DFT results

| Compound | Space group | Functional | Remark | Energy of mixing from Zn2Hg2SSe3 and Zn2Hg2TeSe3 in the R3m structure [meV/atom] |
|---|---|---|---|---|
| monoclinic Zn4Hg4TeSSe6 | Pm, #6 | DFT-LDA | doubtful: it includes the strain energy of another functional's geometry | 2.052 |